At the DFT (LDA) level, CoNiAl2 (P4/mmm) (at 4 GPa) shows a ΔV/V of -1.948 %. According to rev-vdW-DF2, PbGeP2 (R3m) (at 1.5 GPa) has a ΔV/V of -5.553 %. At the DFT-r2SCAN level, NaBiSn2O6 (P4mm) (at 1.5 GPa) shows a ΔV/V of -1.000 %. According to DFT-PBE, Hf5SiN8 (I-4) (at 8 GPa) has a ΔV/V of -6.019 %. At the DFT-PBE level, rhombohedral BiFeO3 (at 5 GPa) shows a ΔV/V of -4.530 %. According to DFT-PBEsol, Sr2BiNbO6 (I4/m) (at 7.5 GPa) has a ΔV/V of -5.039 %. At the DFT-r2SCAN level, Sc2InAlO6 (R3) (at 4 GPa) shows a ΔV/V of -1.955 %. At the DFT (LDA) level, ordered Hf0.25Zr0.75Se2 (P-4m2) (at 2 GPa) shows a ΔV/V of -2.062 %. According to DFT-PBEsol, hcp Cu (at 6 GPa) has a ΔV/V of -3.303 %. At the DFT-PBE level, GaSc3O6 (R-3) (at 12 GPa) shows a ΔV/V of -7.368 %. At the DFT-PBE level, La2WS6 (R-3) (at 1.5 GPa) shows a ΔV/V of -2.653 %. According to DFT-PBE, Ta3VS10 (P4mm) (at 1 GPa) has a ΔV/V of -2.006 %. According to DFT-PBE, InGaAsSb (R3m) (at 4 GPa) has a ΔV/V of -6.978 %. At the DFT-r2SCAN level, Ti4Co7Ge3Si3 (R3m) (at 4 GPa) shows a ΔV/V of -1.927 %. At the DFT-PBEsol level, ordered W0.5Mo0.5O3 (P4/mmm) (at 10 GPa) shows a ΔV/V of -3.818 %. At the r2SCAN+D3(BJ) level, In2Al2N3Sb (P3m1) (at 0.5 GPa) shows a ΔV/V of -0.661 %. According to rev-vdW-DF2, MgCuO2 (P4mm) (at 4 GPa) has a ΔV/V of -9.093 %. According to DFT-PBEsol, HfPb5C3Ge3 (P3m1) (at 8 GPa) has a ΔV/V of -9.526 %. According to DFT-PBE, FeCo9 (P-6m2) (at 3 GPa) has a ΔV/V of -1.420 %. At the rev-vdW-DF2 level, GeSi3C3Sn (P3m1) (at 3 GPa) shows a ΔV/V of -2.564 %. According to DFT-PBE, Ni8In3Bi (P-6m2) (at 3 GPa) has a ΔV/V of -2.194 %. According to DFT-PBEsol, ordered Mg0.5Zn0.5O (P3m1) (at 10 GPa) has a ΔV/V of -6.482 %. According to DFT-PBEsol, NbZrGe2O8 (P-4m2) (at 1.5 GPa) has a ΔV/V of -0.942 %. According to DFT-PBE, ZrSi3O8 (R3m) (at 0.5 GPa) has a ΔV/V of -0.424 %. According to DFT-PBE, HfZrTaN3 (P3m1) (at 5 GPa) has a ΔV/V of -1.730 %. At the DFT-PBE level, CoBC (P-6m2) (at 3 GPa) shows a ΔV/V of -1.457 %. According to DFT-PBEsol, Sr2HfSnO6 (P4/mmm) (at 2 GPa) has a ΔV/V of -1.159 %. At the r2SCAN+rVV10 level, h-BN (at 1.5 GPa) shows a ΔV/V of -3.289 %. At the DFT-PBEsol level, Sc12MnCoTe4 (P-62m) (at 2 GPa) shows a ΔV/V of -2.389 %. According to DFT-PBEsol, Ba2ZrTiSe6 (P-3m1) (at 3 GPa) has a ΔV/V of -5.662 %. At the DFT-PBE level, In2GaAlO6 (P-6m2) (at 9 GPa) shows a ΔV/V of -4.524 %. At the DFT-PBEsol level, Na2Au2TeSe (P4mm) (at 1.5 GPa) shows a ΔV/V of -3.557 %.